Task: estimate the r2SCAN molecular dynamics result for the recoil ejection of F from the surface of aminated monoclinic HfO2(001), with 3.8 bridging NH2 and 3.8 bridging OH per nm², then modified (added HF: 5.7 per nm²) (kick along the outward normal to the F atom, which has 1 F-Hf bond to the surface and lies 2.32 Å below the highest atom, 1.06 nm² cell at 0 K, one trajectory after a recoil of 8.616 eV) (remark: the fragment may still share charge with the slab where its flight was stopped).
Answer: E_kin,⊥ of the F atom at 5.87 fs 7.70 eV, E_kin,⊥ of the F atom at 12.2 fs 6.48 eV, E_kin,⊥ of the F atom at 17.88 fs 5.75 eV, E_kin,⊥ of the F atom at 25.07 fs 5.24 eV, E_kin,⊥ of the F atom at 31.29 fs 4.89 eV and E_kin,⊥ of the F atom at 39.08 fs 4.48 eV